DFT results

r²SCAN + Boltzmann transport with a constant mean free path gives α-Hf (crystal structure from r2SCAN) (remark: this method missed its lab check; the bands' parts of the mean Hall coefficient nearly cancel, so unequal scattering could change even its sign) a weak-field ordinary Hall coefficient at 295 K with the magnetic field along the a axis of -2.14 ×10⁻¹⁰ m³/C, a weak-field ordinary Hall constant at 295 K for a c-axis field (positive if hole-like) of 0.052 ×10⁻¹⁰ m³/C and an ordinary RH at 295 K (low-field limit, directional average, negative if electron-like) of -1.41 ×10⁻¹⁰ m³/C. r²SCAN+rVV10 predicts that the reaction N-H* + SiH2(NEt2)2 → N-SiH(NEt2)2* + H2 (first ligand exchange) on β-phase Si3N4(0001) at coverages of 6.0 NH2 nm⁻² and 6.0 NH nm⁻² (in-plane supercell area of 1.50 nm²) has an ε_HOMO of the starting slab relative to the vacuum level of -4.24 eV, a position of the initial slab's lowest empty electronic state relative to E_vac of -0.54 eV and a change in outward dipole moment per cell from the initial surface to the transition state of -0.26 e Å.